DFT results

amorphous In-Ga-Zn oxide (In:Ga:Zn = 1:1:2), In atom (bonded to 5 O at 2.08 to 2.29 Å), defect-free, quenched sample 8 by LAK on r2SCAN geometries (remark: such values missed their lab check, which had only other elements; a learned potential made the glass) => ¹¹⁵In quadrupolar coupling constant C_Q 239 MHz
Mo diffusion along the coincident-site Rh(111)/Al2O3(0001) heterointerface (Al-terminated α-Al2O3), 3:1 heterointerface supercell, azimuthal angle 30°, misfit strain of -2.2% and -2.2% accommodated in Al2O3 by DFT-PBEsol (remark: the same calculation in r2SCAN missed its lab check; an idealized interface; the cell's two interfaces act on each other across the thin layer) => ΔE_sub of Mo relative to the most stable Mo state there 0.00 eV, relative energy of the substitutional Mo–vacancy pair on Rh sites, referenced to the most stable Mo state there 0.84 eV
AuAl2 in Fm-3m, sulfur trapped by the aluminum vacancy, S coordinated by 4 Au and 6 Al, vacancy formation energy included, S referenced to S2 gas and removed Al to elemental Al by PBEsol on rescaled r2SCAN geometries (remark: not checked against measurements) => solution energy without ZPE correction 0.72 eV, solution energy E_sol with r²SCAN ZPE 0.73 eV
MoSi2 in I4/mmm, cleavage fracture along a (001) sheet of B_i defects, C11b structure, B sheet of 2.44 nm⁻² or 1 per 4 primitive surface cells, uncharged cell, fracture plane between atomic layers spaced 1.33 Å, Si outermost on each face, relaxed cleaved surface carrying the B by DFT-r2SCAN => Bader charge on B -1.66 e, nearest B–Si separation 1.864 Å, height of boron relative to the outermost substrate atom 0.38 Å
unsupported 6-cation-layer (001) slab cleaved from ferroelectric o-ZrO2 (Pca21), polar axis c, 1×2 cell, with 2 × (OH⁻ added on the positive face and H⁺ added on the negative face), doped with 1 N for O and 1 F for O per 53 Å² cell, dopants in the outermost cation layer at the polarization's positive face by one-shot HSE06 on r2SCAN+rVV10 orbitals and geometries (remark: not checked against measurements; includes a lasting rearrangement of the host) => nitrogen dissolution energy (HF + NH3 in, H2O out) 0.106 eV per N
one Br atom on free-standing graphene with a divacancy whose 4 rim atoms each carry one H, TS geometry for crossing the membrane by r2SCAN+rVV10 => total magnetic moment 0.00 Bohr magnetons
reaction Hf(CpH)(NH2)Cl* → Hf(CpH)Cl* + NH2* on Hf/N-terminated HfN(100) by rev-vdW-DF2 (remark: this method missed its lab check) => forward barrier E_a,fwd, referenced to the adsorbed reactant 1.17 eV
β-Si3N4(0001) with NH2 and NH coverages of 6.0 and 6.0 nm⁻², band of the antisymmetric Si-N stretch of N bonded to Hf and two Si (one mode per cell) at the reacting site before the step N-H* + N-HfCl3* → (N)2HfCl2* + HCl (earlier: HfCl4 binds at N-H and loses Cl as HCl), computational cell 1.5 nm² in area by r2SCAN+rVV10 => average length of the bonds undergoing the stretching vibration 1.704 Å, bond-projected interatomic force constant in Cartesian coordinates 19.1 eV/Å², relative weight of the specified vibration in the band 66 %
cubic BN, Mg at the B position next to a H interstitial defect, +1 charge state, S = 1/2, symmetry close to Cs by PBEsol on HSE06 geometries (remark: probably depends on the cell's size) => combined contribution of all boron atoms to the net spin magnetisation 0.04 electrons, combined contribution of all hydrogen atoms to the net spin magnetisation 0.00 electrons, combined contribution of all magnesium atoms to the net spin magnetisation 0.02 electrons, combined contribution of all nitrogen atoms to the net spin magnetisation 0.94 electrons
HfZrO4 in Pc, Sc at the Hf position next to an O vacancy defect, polar orthorhombic phase, alternating Hf/Zr (001) layers, charge state +1, O site coordinated by 2 Hf (2.04–2.13 Å) and 1 Zr (2.17 Å) by DFT-r2SCAN => net atomic charge from Bader analysis for one O atom 3.5 Å from the center of the defect -1.33 e, net atomic charge from Bader analysis for one O atom 3.8 Å from the center of the defect -1.35 e, net atomic charge from Bader analysis for one O atom 4.9 Å from the center of the defect -1.33 e, average partial charge from Bader analysis of 2 oxygen atoms 5.0 Å away from the defect center -1.33 e, net atomic charge from Bader analysis for one Zr atom 5.5 Å from the center of the defect 2.67 e
gas-phase dissociative ionization e⁻ + GaMe2(SMe) → GaMe2 + SMe⁺ (rearranged) + 2 e⁻ by B2GP-PLYP-D3(BJ)//ωB97X-D3(BJ) (remark: not checked against measurements) => thermochemical onset at 0 K 11.50 eV
Zn2SnO4 in P4_122, F interstitial defect, under the most favourable growth conditions for the dopant, Δμ_F = -2.81 eV relative to the elemental phase by r2SCAN with HSE06 band edges (remark: a lower state may be missing; not checked against measurements) => energy of formation for net charge 0 with the electron chemical potential at the VBM 3.33 eV, energy of formation for net charge -1 with the electron chemical potential at the VBM 4.73 eV, formation energy with the Fermi level at midgap 3.10 eV